DFT results

Q: What does DFT-LDA give for Ti4GeSi3 (R3)?
A: The formation energy is -0.58 eV/atom.

Task: estimate the HSE06@PBE result for KLaSn2O6 (Fm-3m).
Answer: calculated smallest direct gap 2.812 eV

In experiments on unstrained Cs2SnBr3I3 (cubic, Fm-3m), the band gap is 1.43 eV.
Q: What does GGA-PBE give for orthorhombic Cs₂SnBr₃I₃ (Fmm2) (+1.2% biaxial strain in the (100) plane)?
A: The calculated smallest direct gap is 0.578 eV.

Q: What does GGA-PBE give for tetragonal Zn₂SSe (P4̄m2) (-1.2% uniaxial strain along [001])?
A: The static dielectric constant is 10.0.

Q: What does GGA-PBEsol give for cubic AuInCr₄Se₈ (F4̄3m) (on the lattice of AuInCr4S8)?
A: The density of states within about 0.4 eV of the Fermi level is 0.236 states/eV per atom, the spin polarisation near the Fermi level is 16.00 % and the largest spin moment on one atom is 2.525 μB.

Task: estimate the DFT-LDA result for rhombohedral Ti₂Si₃C₃Sn₂ (R3m).
Answer: formation energy 0.28 eV/atom

Task: estimate the GGA-PBE result for cubic MoFe₂Al (Fm3̄m).
Answer: density of states within about 0.2 eV of the Fermi level 0.858 states/eV per atom, mean Fermi velocity 1.940 10⁵ m/s, spin polarisation near the Fermi level 81.81 % and largest spin moment on one atom 0.441 μB

Task: estimate the optB88-vdW result for hexagonal BiPbAsI₂ (P6̄m2).
Answer: volume 46.5 Å³/atom